MgZr₂TiBi₂ [Immm], +2% biaxial strain in the (001) plane, other dimensions held
functional: MACE-MPA-0 (machine-learned potential)
remark: doubtful: it relaxed to a cell whose proportions differ from the given one's by over 8%
elastic strain energy: 9.879 meV per atom
mean biaxial stress (tension positive): 3.270 GPa